[HSE06-D3(BJ)] OH-terminated α-cristobalite SiO2(101) with 4.9 single Si-OH groups per nm², band of the O-H stretch of weakly hydrogen-bonded OH bonded to Hf and Si (one mode per cell) at the reacting site after the step O-HfCl3* + H2Se → O-HfCl2(SeH)* + HCl (earlier: HfCl4 binds at O-H and loses Cl as HCl), cell area 1.6 nm² (remark: such values missed their lab check in r2SCAN+rVV10; the product may have lower forms): harmonic vibrational frequency = 3677 cm-1